Simulation summary

r²SCAN predicts that the neutral hydrogen interstitial in CrMnFeGa in F$\bar{4}$3m, no. 216 (vs. pure elements, 32 atoms/cell) (remark: doubtful: a missing or small moment may come from starting with too little spin, or none) has a defect formation enthalpy ΔH$_{f}$ of 0.86 eV.

r²SCAN predicts that the (010) surface of Y2NiGe6 in Amm2 (4.0 Å film) has a mean distance to the closest neighbouring atom of 2.506 angstrom, a film thickness measured between the outermost atomic centers of 3.435 angstrom and a minimum atomic pair distance r$_{min}$ of 2.293 angstrom.

MS0 predicts that the HfNb$_{2}$Si$_{2}$ (100) surface in P4/mbm, no. 127 (thickness t = 10.2 Å) has a density of states within about 0.2 eV of the Fermi energy of 0.717 states/eV per atom.

rMS-RPBEl predicts that K$_{3}$NbO$_{2}$Se$_{2}$ in Fmm2, no. 42 has a hole eff. mass (directional harmonic avg.) of 2.364 m_0.